With PBEsol, we obtain for Ta3SbO10 (space group Pmm2) a mean electron effective mass of 0.61 electron masses.
Calculations on Cu3PSb (space group P-6m2) with PET-MAD-S 1.6 (machine-learned potential) (remark: without LO-TO splitting) yield a highest zone-center phonon frequency of 450 cm⁻¹.
Calculations on Ba2TiSnO6 (space group No. 25) (under biaxial strain of -1.5% in the (001) plane) with MACE-MPA-0 (machine-learned potential) yield an energy relative to the unstrained cell of 5.805 meV/atom and a mean in-plane stress, positive in tension of -4.565 GPa.
With vdW-DF-C09, we obtain for Ca2SO (space group No. 123) a volume of 18.5 Å³ per atom.
With PBEsol, we obtain for ScCrFeCoO6 (space group No. 146) (shear strain of +0.75% between the [1-100] and [0001] directions) a mean distance to the nearest neighbour of 1.937 Å, a shortest distance from Fe to its first shell of neighbours of 1.956 Å and a longest distance from Fe to its first shell of neighbours of 2.119 Å.
With PBE+D3(BJ), we obtain for WMoS2Se2 (space group No. 156) (under biaxial strain of +1% in the (0001) plane) (remark: without LO-TO splitting) a highest zone-center phonon frequency of 435 cm⁻¹.
Calculations on Al2B3N5 (space group No. 160) (+1.5% uniaxial deformation along [0001]) with SevenNet-0 (machine-learned potential) yield a volume of 7.8 Å³ per atom.
Calculations on MoSeTe (space group R3m) (+6.75% shear strain between [1-100] and [11-20]) with r2SCAN+rVV10 yield an energy relative to the unstrained cell of 18.88 meV/atom and a shear stress of 3.834 GPa.
Calculations on PbMgSe2 (space group P-6m2) with r2SCAN+rVV10 yield a volume of 33.2 Å³ per atom.
Calculations on CuCoAl2 (space group P4/mmm) with PBE yield a formation energy of -0.41 eV per atom.
With MACE-MPA-0+D3(BJ) (machine-learned potential), we obtain for Ga4Te2SeS (space group No. 156) (remark: without LO-TO splitting) a highest zone-center phonon frequency of 285 cm⁻¹.
Calculations on TaNbC2 (space group R-3m) with RPBE yield a density of states within about 0.2 eV of the Fermi level of 0.349 states/eV per atom and a mean Fermi velocity of 7.313 10⁵ m/s.
With PBE, we obtain for BaCaW2O8 (space group No. 82) (at 15 GPa) a calculated smallest direct gap of 4.181 eV.
With PBE, we obtain for PbCaZrTiO6 (space group No. 216) a calculated smallest direct gap of 2.482 eV.
Calculations on Ga3Al3NP5 (space group No. 25) with GFN1-xTB (tight binding) yield a shear modulus (Hill average) of 37.41 GPa and a Young's modulus (Hill average) of 95.66 GPa.
With rSCAN, we obtain for MgCdSn2O6 (space group No. 146) (under biaxial strain of +2% in the (0001) plane) a mean electron effective mass of 0.24 electron masses.